DFT results

Bi diffusion in fcc Cu (bulk) / GGA-PBEsol (remark: the same calculation in r2SCAN missed its lab check) / migration barrier of the pair of substitutional Bi and a vacancy on Cu sites 0.92 eV
NEt3 adsorbed on bare Co(0001), molecularly adsorbed at 1.19 per nm² / r²SCAN+rVV10 (remark: this method missed its lab check) / adsorption energy (negative if bound) -1.15 eV